Computed values

4H-SiC (space group P63mc), O on C's site, 4H polytype, hexagonal (h) C site, neutral, O relaxed off the site, 1e20 defects/cm³ by HSE06 (partly with r2SCAN force constants) + T-matrix and Boltzmann transport (remark: the same calculation in r2SCAN missed its lab check; from a small supercell, whose images affect the defect strongly) → mean phonon-defect scattering rate (2 THz) 1.6 ns⁻¹, mean phonon-defect scattering rate (3 THz) 18 ns⁻¹, mean phonon-defect scattering rate (4 THz) 250 ns⁻¹, mean phonon-defect scattering rate (6 THz) 130 ns⁻¹, mean phonon-defect scattering rate (8 THz) 110 ns⁻¹, mean phonon-defect scattering rate (12 THz) 110 ns⁻¹